DFT results

| Formula | Symmetry | Theory | net spin moment [Bohr magnetons per atom] |
|---|---|---|---|
| cinnabar (HgS) | P3_121, trigonal | r2SCAN+rVV10 | 0.00 |
| Ru3Os | P63/mmc | DFT (PBEsol) | 0.00 |